First-principles data

According to r²SCAN, a (110) slab of Al2SiTi [#139] has a surface formation energy of 1.49 J/m^2.
According to HSE, Ag2CaTe2 [#164] has a calculated band gap of 1.79 eV.
According to r2SCAN+rVV10, potassium hexahydroxoplumbate(IV) [#148] has a bulk modulus B of 42 GPa.
According to the RPA on formation and cohesion (on r2SCAN's orbitals), indium nitride [#216] (remark: from fcc In) has a RPA-calculated E_form of -0.028 eV per atom. Measurements on InN (P63mc) find a formation enthalpy of -0.104 eV/atom (298 K).